First-principles data

the (100) ordered Ga0.5Al0.5P surface (C2/m, No. 12) (d_slab = 6.4 Å) was studied in TASK, where its E_vac − E_CBM equals 2.54 eV.

the (100) TlCu3Se2 surface (C2/m, No. 12) (d_slab = 13.8 Å) was studied in DFT-PBEsol, where its E_vac − E_CBM equals 3.89 eV.

the (11-20) V2Ru3Ge2 surface (R3m, No. 160) (d_slab = 8.3 Å) was studied in HISS (remark: doubtful), where its E_vac − E_CBM equals 4.33 eV.

the (010) YSeO3F surface (P21/m, No. 11) (d_slab = 3.5 Å) was studied in DFT (r2SCAN), where its E_vac − E_CBM equals 2.33 eV.

Within r2SCAN+SOC, the (11-20) CdSnAsSb surface (R3m, No. 160) (d_slab = 8.9 Å) is found to have an E_vac − E_CBM of 4.41 eV.

the (10-11) BaCa2P2 surface (P-3m1, No. 164) (d_slab = 10.8 Å) was studied in hybrid DFT (HSE06), where its E_vac − E_CBM equals 1.41 eV.

A two-dimensional (2D) nanosheet of Pd2S3 (Pmmn, No. 59) (1L nanosheet) was studied in HISS (remark: doubtful: this k-mesh is coarse for a metal), where its E_vac − E_CBM equals 4.31 eV.

A (010)-oriented surface of ZnTiO3 (zinc metatitanate) (Cmc21, No. 36) (d_slab = 13.7 Å) was studied in DFT (LDA), where its E_vac − E_CBM equals 4.13 eV.

the (11-20) GaAl3As3Sb surface (P3m1, No. 156) (d_slab = 10.2 Å) was studied in hybrid DFT (HSE06), where its E_vac − E_CBM equals 3.76 eV.

the (11-20) CuZnAs surface (P63mc, No. 186) (d_slab = 8.2 Å) was studied in r2SCAN+SOC, where its E_vac − E_CBM equals 4.23 eV.

A two-dimensional (2D) nanosheet of Lu2CAt2 (P-3m1, No. 164) (2-layer-thick film) was studied in rev-vdW-DF2, where its E_vac − E_CBM equals 4.20 eV.

Within DFT (LDA), a neutral Zr-on-Te antisite in a sheet of ZrTeS4 (36-atom cell) is found to have an E_vac − E_CBM of 5.24 eV.

The (11-20) surface of YScAl2N4 (R3m) (7.8 Å film) was studied in DFT-PBEsol, where its E_vac − E_CBM equals 2.61 eV.

Within MS2, the (100) InAl4P2As3 surface (Imm2, No. 44) (d_slab = 4.0 Å) is found to have an E_vac − E_CBM of 3.45 eV.

Within r2SCAN+D3(BJ), a sheet of Sc2Sb2Se3Te3 (Cm) (1 layer) (remark: doubtful) is found to have an E_vac − E_CBM of 4.04 eV.

the (010) LaCO surface (C2/m, No. 12) (d_slab = 4.0 Å) was studied in optB88-vdW, where its E_vac − E_CBM equals 1.63 eV.

A thin film exposing the (010) face of Al2BAs3 (thickness t ≈ 11 Å (ordered-cell indices), P substitution at the outermost As sites) was studied in DFT-PBEsol, where its E_vac − E_CBM equals 4.11 eV.

Within DFT-PBEsol, the (11-20) YGaN2 surface (P3m1, No. 156) (d_slab = 3.5 Å) is found to have an E_vac − E_CBM of 1.98 eV.

Within hybrid DFT (HSE06), the (010) Tl2HfSe3 surface (P21/m, No. 11) (d_slab = 7.9 Å) is found to have an E_vac − E_CBM of 3.15 eV.

the (101) RbAuS2 surface (P4/mbm, No. 127) (d_slab = 14.5 Å) was studied in DFT (r2SCAN), where its E_vac − E_CBM equals 3.30 eV.

Within mTASK, a (10-11)-oriented surface of MgHfO3 (magnesium hafnate) (R-3, No. 148) (d_slab = 8.7 Å) is found to have an E_vac − E_CBM of 0.40 eV.

Within DFT-PBEsol, the (010) KGa surface (Pnma, No. 62) (d_slab = 8.9 Å) is found to have an E_vac − E_CBM of 2.45 eV.

A (010)-oriented surface of SrWO4 (strontium tungstate) (P2/c, No. 13) (d_slab = 5.8 Å) was studied in DFT-PBEsol, where its E_vac − E_CBM equals 2.32 eV.

Within HISS, the (001) surface of scheelite-type ScVO4 (I41/a) (7.9 Å film) is found to have an E_vac − E_CBM of 4.84 eV.